Calculated properties

crystal	symmetry	case	functional	remark	result
reaction Rh(CO)2* → Rh(CO)* + CO* on Al/Rh-terminated RhAl(110) precovered with 5.9 Al(CH3) per nm²	-	simulation cell of 1.01 nm² in the surface plane	optB88-vdW//rev-vdW-DF2	the same calculation in rev-vdW-DF2 missed its lab check on clean surfaces' barriers; the saddle has no imaginary mode on a rigid slab	energy barrier for the surface reaction from the adsorbed initial state 0.60 eV; transition-state energy relative to that on the clean surface, both referenced to the gas phase -0.17 eV
lone Mn adatom at a step of Ir(100) whose edge runs along a close-packed row	-	-	RPBE	-	step attachment energy at the ascending step edge, relative to the terrace (negative if bound to the step) -0.257 eV
pristine GaSb(110)	-	etch step *SbH2 + *SbH → *Sb + SbH3(g) (SbH3 forming from SbH2 and a neighbouring SbH; once the site has reacted with 3 HCl), periodic slab with a lateral area of 1.58 nm²	RPBE//r2SCAN+rVV10	not checked against measurements; other bonds change too; the initial surface may have a lower form; the path doesn't form the gaseous product	reverse activation energy relative to the adsorbed products 0.43 eV
CH3CCH2 adsorbed on Hf/N-terminated HfN(100)	-	-	rev-vdW-DF2	this method missed its lab check	formation energy relative to CH4(g) and H2(g) 2.44 eV
C at an interstitial site near the interface between (1-100)-oriented 4H-SiC and its SiO2 overlayer	-	1.0 Å into the amorphous SiO2 from interface 2, bonded to 1 C + 1 O at charge +2, bonded to 1 C + 1 O + 1 Si at charge -2	HSE06	one site in one model; one charge is only metastable; not converged with the cell's size; this method missed its lab check	E(-1/-2) − E_V in terms of the 4H-SiC valence band edge 4.07 eV; -1/-2 transition level below the CBM of 4H-SiC -0.93 eV; -1/-2 trap level above the valence band edge of amorphous SiO2 6.54 eV; separation between the amorphous SiO2 conduction-band edge and the -1/-2 trap level, E_C − E_t 0.93 eV
elemental ruthenium	P6_3/mmc, #194	interstitial Ar diffusion, highest saddle point along the three-dimensional migration path, Ar with 5 Ru in its first coordination shell	r2SCAN	-	net Bader charge of argon -0.29 e; volume of the Ar atom's Bader basin 10.9 Å3
Al7BN8	Cm	vanadium (V, which isn't a vacancy) on B's site, an ordered alloy	HSE06	this method missed its lab check on levels	PL FWHM (300 K, electron capture, initial charge +1) 0.69 eV
Ta2AlC	P63/mmc	interstitial Li	optB86b-vdW on r2SCAN geometries	not checked against measurements	heat of solution of Li from bulk lithium 1.54 eV
α-cristobalite SiO2(101) with 4.9 single silanols per nm²	-	reaction O-H* + Mn(EtCp)2 → O-Mn(EtCp)* + EtCpH (first ligand exchange), 1.63 nm² cell	r2SCAN+rVV10	this method missed its lab check on barriers; a higher saddle may lie on the way; a spin crossing wasn't calculated; the path ends above the lowest product, and the step's own rise may be far lower	overall activation energy, largest rise from any state to a later one, with desorption included 1.12 eV
addition Ta((CH3)3CN)(N(CH3)2)3(g) + BCl3(g) → Ta(BCl2NC(CH3)3)(N(CH3)2)3Cl(g)	-	-	transition-state theory with Eckart tunneling on PW6B95-D3(BJ)//ωB97X-D3(BJ)	not checked against measurements; a lower saddle may exist; overstated, as the saddle lies below the reactants; may be far slower at low pressure	log10 k_HPL at 100 °C (k in cm³/molecule/s) -14.8; log10 k_HPL at 200 °C (k in cm³/molecule/s) -15.0; log10 k_HPL at 300 °C (k in cm³/molecule/s) -15.1; log10 k_HPL at 400 °C (k in cm³/molecule/s) -15.1
non-polar orthorhombic (Pbcn) HfO2 with La on 6.25% of the cation sites and Ta on 6.25% of the cation sites	-	clamped to the polar phase's (001) plane at -2% biaxial strain, in its own lowest orientation, one quasi-random Hf28La2Ta2O64 cell	HSE06 on r2SCAN+rVV10 geometries	not checked against measurements	relative energy with respect to the ferroelectric Pca2_1 film -50.2 meV per formula unit
gaseous Mo(PMe3)⁻	-	sextet, in loosely held pieces, anion of: (trimethylphosphine)molybdenum	ωB97X-D3(BJ)	-	ZPE 3.095 eV
a-In–Ga–Zn–O with cation ratio In:Ga:Zn = 1:3:6	-	In atom (bonded to 6 O at 2.10 to 2.36 Å), quenched sample no. 8, free of defects	r2SCAN	such values missed their lab check, which had only other elements; a learned potential made the glass; the sign means little, as η is near 1	¹¹⁵In NQCC (C_Q) -191 MHz; EFG asymmetry parameter η 0.91
CF2 adsorption on SH- and H-covered Ge(100)-2×1, one SH and one H per dimer, all SH on the same side of the row	-	0.78 intact molecules per nm²	r2SCAN+rVV10	at best metastable, as a reacted form is lower in r2SCAN+rVV10	surface deformation energy 0.03 eV; molecular deformation energy on adsorption 0.00 eV; interaction energy of the deformed adsorbate and surface -0.29 eV; change in nonlocal dispersion energy on adsorption -0.11 eV; zero-point energy change upon adsorption (ΔZPE) 0.03 eV; highest harmonic wavenumber of the adsorbate 1178 cm⁻¹
amorphous In-Zn-O with In:Zn = 5:1	-	O atom (neighbours Zn at 1.98 Å (which has 5 O), Zn at 2.02 Å (4 O), In at 2.11 Å (6 O), In at 2.40 Å (6 O)), defect-free, melt-quenched sample 7, broadened by 1 eV, energy scale aligned to the experimental peak of ZnO	LAK with a full core hole on r2SCAN geometries	not checked against measurements; a learned potential made the glass	oxygen K-edge photoabsorption cross section at peak 1 of 4 0.97 Mb; O K-edge XAS intensity at the top of peak 2 of 4 (as a cross section) 0.77 Mb; O K-edge absorption cross section at the 3rd of 4 peaks 0.71 Mb; photoabsorption cross-section σ at O K-edge peak 4 of 4 0.39 Mb
uncoated rutile-phase TiO2(110)	-	ordered monolayer of the sulfonic acid C12H26O3S (R-SO3H → RSO3* + H*, R = dodecyl, H* on a surface anion), 2.61 molecules/nm², 1 per cell	rev-vdW-DF2	this kind of calculation missed its lab check; sensitive to the slab's thickness	molecular layer thickness, taken as the vertical distance from the uncoated surface's top atom to the layer's top atom, H not counted 9.2 Å
pseudomorphic Al0.25Ga0.75N on GaN(0001)	-	N atom (bonded to 1 H at 1.00 Å and 3 Ga at 1.95 to 1.96 Å; bonded to the added H; 3.8 Å into the GaN from the interface at the N face (000-1) of GaN) at interstitial H (charge +1; 2.8 Å into the GaN from the interface at the N face (000-1) of GaN) in a stack	r2SCAN ΔSCF on HSE06 geometries	atoms' shifts narrowly missed their lab check; one small model of the interface; the alloy is an ordered stand-in	N 1s CLS vs. the same atom with the defect absent 1.25 eV
CuAl2	I4/mcm	randomly placed P atoms on Al sites, 11.9 per 100 lattice sites, or 18% of the Al sites	PBEsol	many defects may have changed form on relaxing; not fully relaxed	d_min(P–P) 2.29 Å; closest P···Cu contact 2.20 Å; closest P···Al contact 2.36 Å; d_min(Cu–Cu) 2.38 Å; closest Cu···Al contact 2.38 Å; d_min(Al–Al) 2.62 Å
m-hafnium(IV) oxide	-	Li-Sc pair (Li_{i}–Sc_{Hf}), charge 0, atom: O with 2 Hf at 2.05 to 2.12 Å, 1 Li at 2.09 Å and 1 Sc at 2.12 Å, 2.1 Å from the defect	r2SCAN ΔSCF	such values missed their lab check	O 1s binding energy shift with respect to the corresponding site in the pristine bulk -0.23 eV; O 1s core-level binding energy shift relative to the average over O sites in the perfect crystal -0.47 eV; initial-state component of the oxygen 1s XPS chemical shift, referenced to the same crystallographic site in the defect-free host -0.21 eV; core-hole screening component of the oxygen 1s XPS chemical shift vs. the same crystallographic site in the defect-free crystal -0.02 eV
AlSc	Pm-3m, #221	argon trapped by the aluminum vacancy, Ar coordinated by 8 Sc and 1 Al, vacancy formation energy included, Ar referenced to Ar gas and removed Al to elemental Al	r2SCAN	not checked against measurements	heat of solution without zero-point correction 5.61 eV; ZPE-corrected solution energy 5.64 eV
Ir_W defect 4.6 Å below the W(100) surface	-	-	RPBE on rescaled rev-vdW-DF2 geometries	the same calculation in rev-vdW-DF2 missed its lab check on pure metals	formation energy of substitutional Ir on the W site (referenced to the elemental solids) 0.50 eV
(2×1)-reconstructed Si(100) surface with each dimer atom capped by a single H	-	etch step (*Si)2(*SiH)Si• + C2F6(g) → (*Si)2(*SiH)SiF + CF3(CF2)(g) (the dangling bond taking F from C2F6), periodic slab with a lateral area of 1.18 nm²	rev-vdW-DF2//r2SCAN+rVV10	r2SCAN+rVV10 missed its lab check on barriers; semilocal DFT tends to lower or remove radicals' barriers	E_a (from the adsorbed state) 0.92 eV; transition-state energy minus the sum of the isolated reactant energies 0.69 eV; reverse activation energy relative to the adsorbed products 1.33 eV; overall activation energy (maximum energy rise from any state to any later state, desorption included) 0.92 eV
interstitial H in non-crystalline Sn-Zn oxide of metal ratio Sn:Zn = 2:1	-	-	HSE06 (relaxed in HSE06)	a learned potential made the glass; not checked against measurements; leaves out levels buried in the valence band; some of its traps are shallow in r2SCAN, and may ionise in a larger cell	σ across sites of the filled Kohn–Sham defect level (charge -1), hydroxyl with a trapped electron pair 0.53 eV
amorphous Ga-Zn-O with Ga:Zn = 1:2	-	O atom (bonded to 2 Ga and 1 Zn; to 2 Ga and 2 Zn without the defect; 2.97 Å from the defect) at an O vacancy (charge 0; the missing O was bonded to 3 Ga and 1 Zn; nearest metals Ga at 1.6 Å, Ga at 1.7 Å, Ga at 2.1 Å, Zn at 2.4 Å and Ga at 3.1 Å)	r2SCAN	not checked against measurements; a learned potential made the glass; with the core hole its sign may differ	O 1s binding energy shift without final-state effects, relative to the O average in the defect-free film -0.37 eV; initial-state O 1s core-level shift (CLS) from the same atom's binding energy in the pristine structure -0.23 eV